First-principles data

compound & system & method & remark & change in E$_{ads}$ with respect to the pristine surface (positive = less strongly bound) [eV] \\
\hline
Mo(321) precovered with 10.8 H per nm², with adsorbed Mo(N(CH$_{3}$)$_{2}$)4 & 1.67 nm² cell & RPBE//rev-vdW-DF2 & the same calculation in rev-vdW-DF2 missed its lab check on clean surfaces; an adsorbed state may be short-lived & 1.37 \\
SiH(CH$_{3}$)$_{3}$ adsorbed on Si-precovered Ir(111) with 7.8 Si atoms per nm² & 1.03 nm² cell & optB88-vdW//rev-vdW-DF2 & the same calculation in rev-vdW-DF2 missed its lab check on clean surfaces; it may split as it lands & 0.04 \\